First-principles data

When KCr20S32 in Cm is calculated with r²SCAN (remark: the magnetic order is undecided), the highest magnetic moment on any atom is 2.78 μB, the spontaneous magnetization is 0.48 T, the absolute spin polarisation at the Fermi level is 100 % and the lowest energy among non-FM spin configurations, referenced to FM is -1 meV per magnetic atom.

We ran r2SCAN+rVV10 on uranyl dichloride in #62 and found that its modulus of rigidity is 19 GPa and its tensile modulus is 47 GPa.

We ran RPBE on the (11-21) facet of CaPtSn in #189 (slab: large) and found that its hydrogen adsorption energy calculated with the RPBE functional is -0.21 eV, its *CH3 adsorption energy ΔE from RPBE is 0.82 eV and its RPBE-calculated ΔE_ads(H) − ΔE_ads(CH3) is -1.03 eV.

When N on Se's site in ZnInAl2AsSe4 in P1 is calculated with the study of a defect in DD-RSH-CAM (on r2SCAN+rVV10's structures), the defect acceptor level above the VBM (DD-RSH-CAM) is 0.50 eV and the deepest defect level from the nearest band edge (DD-RSH-CAM) is 0.50 eV.

When Ba2Ge3Si in #44 is calculated with r2SCAN+rVV10, the density ρ is 5.31 g/cm^3, the energy relative to competing phases is 42 meV/atom, the cohesive energy is 4.13 eV per atom and the electronic DOS g(EF) is 0.34 per eV per atom.

We ran r2SCAN+rVV10 on Ba2Bi3Mg2 in #12 and found that its bulk elastic modulus is 34 GPa.

We ran LDA on PbTe3W in #2 and found that its formation enthalpy is -0.18 eV per atom.

When Ba5O6Sr in #12 is calculated with r²SCAN, the computed energy band gap is 2.52 eV.

We ran r²SCAN on N4SiSnZn2 in #7 and found that its formation enthalpy is -0.51 eV per atom.

When C26Th6Zr21 in #225 is calculated with GGA-PBEsol, the V/N is 14.1 Å³ per atom.

When the (121) surface of Sr2HfSe4 in Pbam is calculated with r2SCAN+rVV10, the E_surf is 0.67 J/m2.

When Na2WO4 in Fd-3m is calculated with r2SCAN+U, the computed energy band gap is 5.74 eV.

When the (07-72) facet of BeRu7Ti6 in #148 is calculated with r²SCAN, the E_surf is 2.91 J/m2.

We ran r2SCAN, Reuss's bound at 300 K on karrooite (magnesium dititanate) and found that its BR (300 K, r2SCAN) is 168.9 GPa. Experimentally, it has a bulk modulus of 158 GPa (karrooite (pseudobrookite type), disordered cations, K' fixed at 4, high-pressure X-ray diffraction).

We ran r²SCAN on ErOs in #221 (remark: 4f moments left out) and found that its magnetic moment is 0.00 μB per atom.

When Sb_Te in Cu2Nb2O2Rb3Te6Tl in #4 is calculated with the study of a defect (r2SCAN, against HSE06's band edges, with one trapped carrier's self-interaction removed), the impurity formation energy for a Fermi level at the center of the band gap is 1.33 eV.

When CsLi17Nb18O36 in P-3 is calculated with GGA-PBEsol, the weighted surface energy of the Wulff shape is 0.53 J/m2, the percentage area of the main crystallographic form in the equilibrium habit is 80 %, the ECS flatness is 7.35, the elongation ratio of the Wulff shape is 1, the particle sphericity from the Wulff construction is 0.51 and the formation energy ΔEf for a 5 nm crystallite is -2.372 eV per atom.

When Cr2Te4Zr in #12 is calculated with r2SCAN+rVV10, the V/N is 26.3 Å³ per atom.

When niobium dioxide bromide in #62 is calculated with HSE, the computed direct gap Eg^dir is 3.19 eV and the computed band gap with SOC is 3.06 eV.

When Mg3O5Zn2 in #139 is calculated with r²SCAN, the modulus of rigidity is 107 GPa and the tensile modulus is 267 GPa.

We ran r²SCAN on the (130) facet of Cu3Sn in #63 and found that its E_surf is 1.02 J/m2.

We ran r2SCAN+rVV10 on Se12SnTh4Y2 in #12 (element: Se) and found that its surface selenium vacancy formation energy is 4.63 eV.

When Os2Si2Sm in #139 is calculated with r²SCAN, the V/N is 17.1 Å³ per atom.

When As4CsLa2Ni4O2 in #139 is calculated with r2SCAN, with faces that a learned potential relaxed and DFT didn't, the E_f (5 nm NP, from slabs relaxed by MLIP, not DFT) is -1.309 eV per atom.